Calculations on NbS2Br2 (P-1) with r²SCAN+D4 yield a mean electron mass within the layers of 1.05 mₑ.